| crystal | space group | system | functional | remark | result | observed |
|---|---|---|---|---|---|---|
| SeTe$_2$ | P1, triclinic | +0.5% (001) biaxial strain | HSE06+D3 | - | computed smallest direct gap 1.274 eV; energy relative to the unstrained cell 0.184 meV/atom; mean in-plane stress, positive in tension 0.218 GPa | - |
| CoNiIn$_2$ | P4/mmm, tetragonal | - | PET-OMat-S (machine-learned potential) | - | lowest optical phonon at the zone centre (negative if imaginary) 106.0 cm⁻¹ | - |
| Pt$_3$Si | Pm$\bar{3}$m, cubic | - | r²SCAN | - | formation energy -0.31 eV per atom | Pt3Si (phase not stated): formation enthalpy = -211 kJ/mol (298 K) |
| Li$_4$Co | I4/m, tetragonal | - | BEEF-vdW | - | density of states within about 0.2 eV of the Fermi level 0.627 states/eV per atom; spin polarisation near the Fermi level -42.36 %; largest spin moment on one atom 1.541 μB | - |
| La$_6$Cu$_2$SiGeSe$_{14}$ | P3, trigonal | ε = -3.6% along [1$\bar{1}$00], all other strain components zero | PBEsol | without LO-TO splitting | highest zone-center phonon 428 cm⁻¹ | - |
| TiNbP$_2$ | P$\bar{3}$m1, trigonal | - | optB88-vdW | without LO-TO splitting | highest zone-center phonon 379 cm⁻¹ | - |
| K3H2Cl | P-3m1 | - | PBEsol+D3(BJ)-ATM | - | computed band gap 3.67 eV | - |
| ordered PtTa$_{0.75}$Nb$_{0.25}$ | I4/mmm, tetragonal | fixed Pt$_4$NbV$_3$ cell | r²SCAN | - | mean distance to the nearest neighbour 2.713 Å; mean distance from the Ta site to its 12 nearest neighbours 2.742 Å | - |